Computed values

formula; system; theory; remark; nuclear quadrupole coupling constant C_Q of ¹⁷O [MHz]
melt-quenched amorphous InGaZnO4 (quench rate 3 K/ps); "O atom (bonded to 1 Ga and 2 Zn; 3.70 Å from the defect) at interstitial H (charge -1; as a hydroxyl; nearest metals Ga at 2.4 Å, Zn at 2.5 Å, Zn at 2.9 Å, Zn at 2.9 Å and Ga at 3.1 Å)"; HSE06 on r²SCAN geometries; "such values missed their lab check; a learned potential made the glass; metals trap two of the electrons, and in HSE06 such forms are almost never as stable as charge +1"; 3.61